Simulation summary

At the HISS level, HgZn<sub>2</sub>SeTe<sub>2</sub> (Imm2) (+1% uniaxial strain along [010], other dimensions held) shows a calculated energy band gap of 1.4 eV.

At the HSE06+BSE level, ordered Rb<sub>0.5</sub>Li<sub>0.5</sub>Cl (P4/nmm) (+1.6% uniaxial strain along [001]) shows a binding energy of the lowest zero-momentum exciton of 0.878 eV, a lowest bright exciton energy of 5.492 eV and a n<sub>BSE</sub>(589 nm) of 1.741.

According to DSH, KSbSe<sub>2</sub> (C2/c) (on the lattice of KSbS2) has a calculated smallest direct gap of 1.872 eV.

According to PET-OMat-S (machine-learned potential), Ag<sub>2</sub>CdSiS<sub>4</sub> (I-42m) has a formation enthalpy of -0.5 eV atom⁻¹.